## Cd₂O₇Se₂ in #8
r2SCANh results
calculated smallest valence-to-conduction band separation at the same k-point: 3.78 eV
calculated band gap including spin-orbit coupling: 3.42 eV
density: 4.73 g/cc
energy above the convex hull of competing phases: 65 meV/atom